When interstitial H complexed with Mg substituting for Al in wurtzite aluminum nitride (charge -1, spin 1/2, about Cs symmetry, nucleus: N with 3 Al at 1.84 to 1.87 Å, 1 Mg at 2.04 Å and 1 H at 2.07 Å, 2.07 Å from the atom with the most spin, mean of 2 alike) is calculated with r²SCAN on HSE06 geometries (remark: this charge is never the stable one; in a test radical the isotropic part was over 25% off the all-electron value), the ¹⁴N Fermi contact hyperfine constant is 21.9 MHz and the ¹⁴N dipolar HFCC A_dip (A∥ = A_iso + 2A_dip) is 5.23 MHz.